Simulation summary

crystal  case  method  remark  isotropic hyperfine constant a(²⁵Mg) [MHz]  ²⁵Mg axial hyperfine parameter b (A∥ = a + 2b) [MHz]
rock salt MgO  Al–Ti complex (Al_Mg–Ti_Mg), charge 0, spin 3/2, about C2v symmetry, nucleus: Mg with 6 O at 2.09 to 2.33 Å, 2.95 Å from the atom with the most spin, mean of 2 alike  PBEsol on HSE06 geometries  not a gapped ground state in this method; the isotropic part lacks core polarization  -3.14  -0.23